Computed values

We ran PET-OMat-S (machine-learned potential) on phosphorus substituting for silicon in ordered Sn0.875Si0.125 (P-43m) (1 out of 4) and found that its substitution energy is 0.00 eV. We ran MACE-MPA-0 (machine-learned potential) on copper substituting for nickel in CoPt2NiSi4 (Pm) (1 out of 4) and found that its substitution energy is 1.28 eV.